DFT results

crystal & case & theory & maximum C-Rh-C angle [degrees] \\
\hline
gaseous RhBr(CO)3⁻ & doublet, anion of: bromotricarbonylrhodium & ωB97X-D3(BJ) & 144 \\